Computed values

Q: What does r2SCAN+rVV10 give for GaBi (space group Cmcm)?
A: The ρ × λ (worst axis) is 9.47 ×10⁻¹⁶ Ω m².

Task: estimate the DFT (r2SCAN) result for Pd₂CaSi (space group Pnma).
Answer: ρ × λ (worst axis) 23.6 ×10⁻¹⁶ Ω m²

Task: estimate the DFT (r2SCAN) result for Ni₃Co (space group I4/mmm).
Answer: ρ × λ (worst axis) 9.27 ×10⁻¹⁶ Ω m² and spin polarization P of the electric current 52 %

Task: estimate the r2SCAN+U+rVV10 result for MnAg₂RbBr₆ (space group P1).
Answer: ρ × λ (worst axis) 231 ×10⁻¹⁶ Ω m² and spin polarization P of the electric current 3 %

Q: What does DFT (r2SCAN) give for ZnPd₉Hf₂ (space group P4/mmm)?
A: The ρ × λ (worst axis) is 27.8 ×10⁻¹⁶ Ω m².

Q: What does DFT (r2SCAN) give for Au₃PtSr₂Ge₄ (space group P4̄m2)?
A: The ρ × λ (worst axis) is 32.7 ×10⁻¹⁶ Ω m².

Q: What does DFT (r2SCAN) give for Y2Hf4Al3C3 (space group C2/c)?
A: The ρ × λ (worst axis) is 69.5 ×10⁻¹⁶ Ω m².

Q: What does DFT (r2SCAN) give for ordered MgGa₀.₅Al₀.₅ (space group P2₁/m)?
A: The ρ × λ (worst axis) is 22.9 ×10⁻¹⁶ Ω m².

Task: estimate the DFT (r2SCAN) result for La2Mg16Al (space group R3m).
Answer: ρ × λ (worst axis) 36.7 ×10⁻¹⁶ Ω m²

Task: estimate the DFT (r2SCAN) result for La2ScZnO (space group P4/mmm).
Answer: ρ × λ (worst axis) 20.0 ×10⁻¹⁶ Ω m² and spin polarization P of the electric current -8 %

Q: What does DFT (r2SCAN) give for GaInBa₃Ge₂ (space group Imm2)?
A: The ρ × λ (worst axis) is 394 ×10⁻¹⁶ Ω m².

Q: What does DFT (r2SCAN) give for In₃Rh₂NiSc₃ (space group P6̄2m)?
A: The ρ × λ (worst axis) is 18.2 ×10⁻¹⁶ Ω m².